Within DD-PBE0 on HSE06 geometries, the complex formed by a H interstitial and Si replacing Hf (H(i)–Si(Hf)) in ordered Hf0.5Zr0.5O2 (space group No. 7) (polar orthorhombic phase, alternating Hf/Zr (001) layers, charge state 0, S = 1/2, approximately C1 symmetry) (remark: this charge is never the stable one) is found to have a net spin on all the H atoms of 0.22 electrons, a net spin on all the Hf atoms of 0.01 electrons, a net spin on all the O atoms of 0.36 electrons, a net spin on all the Si atoms of 0.39 electrons and a net spin on all the Zr atoms of 0.03 electrons.